At the r2SCAN+rVV10 level, wurtzite GaN with Li on 2.08% of the cation sites and Si on 4.17% of the cation sites (stress-free, one quasi-random Ga45Si2LiN48 cell) shows a volume per cation of 22.40 Å3, a lattice constant ratio (c/a) of 1.628 and a mean wurtzite u value of 0.3769.
At the r2SCAN+rVV10 level, Sc/Nb co-doped orthorhombic Pbcn HfO2 with 6.25% Sc and 6.25% Nb on the cation sites (relaxed lattice parameters and positions (zero stress), one Hf28Sc2Nb2O64 SQS, no configurational averaging) shows a volume per cation of 36.23 Å3.
At the r2SCAN+rVV10 level, B3-type GaN with La at 33.3% cation-site occupancy (relaxed lattice parameters and positions (zero stress), one Ga32La16N48 SQS, no configurational averaging) shows a volume per cation of 28.04 Å3.
According to r2SCAN+rVV10, wz-AlN:Ca,Si with 8.33% Ca and 8.33% Si as percentages of all cation sites ((0001) film, 0% biaxial strain, Al40Ca4Si4N48 SQS cell, homogeneous polarization switching via the h-BN-like structure) has a cell volume per cation at the saddle point of 19.12 Å3, a (c/a)_TS of 1.425 and a theoretical VBM–CBM gap (at the transition state) of 3.55 eV.
At the r2SCAN+rVV10 level, wurtzite Al0.67Sc0.33N with Mg on 8.33% of the cation sites and Ti on 8.33% of the cation sites (stress-free, one quasi-random Al24Sc16Ti4Mg4N48 cell, uniform polarization reversal through the layered hexagonal structure) shows a cell volume per cation at the saddle point of 22.75 Å3, a (c/a)_TS of 1.311 and a theoretical VBM–CBM gap (at the transition state) of 1.40 eV.
According to r2SCAN+rVV10, Pca2₁ HfO2 with 6.25% Ca on cation sites, compensated by vacancies on 3.12% of O sites ((111) film, biaxial strain ε = -2%, one quasi-random cation arrangement in a Hf30Ca2O62 cell) has a volume per cation of 32.73 Å3, a d_polar, anion average, referenced to fluorite sites of 0.279 Å and an in-plane film stress, averaged over the two in-plane directions (tensile > 0) of -7.9 GPa.
According to r2SCAN+rVV10, h-BN-like AlN with 16.7% B substitution on the cation sublattice, layers constrained to be planar (in-plane cell vectors of the wurtzite phase's (0001) plane scaled by +1% biaxial strain, one special quasi-random Al40B8N48 cell) has a volume per cation of 18.85 Å3, a lattice constant ratio (c/a) of 1.536 and an in-plane film stress, averaged over the two in-plane directions (tensile > 0) of -10.8 GPa.
At the r2SCAN+rVV10 level, t-ZrO2 (space group P42/nmc) with 12.5% Nb on the cation sublattice and 3.12% compensating cation vacancies per cation site (relaxed lattice parameters and positions (zero stress), one Zr27Nb4O64 SQS, no configurational averaging) shows a volume per cation of 33.55 Å3.